{"formula": "As1 K1 Li2", "sg": "Pmmn", "case": "(0 1 0) surface plane, 9.9 Å thick", "xc": "PBEsol+D3(BJ)", "valence band maximum below the vacuum level [eV]": 3.05}
{"formula": "Mg2 Mn1 S6 Sc2", "sg": "C2/m", "case": "(1 1 0) surface plane, 5.2 Å thick", "xc": "PBEsol", "valence band maximum below the vacuum level [eV]": 4.64}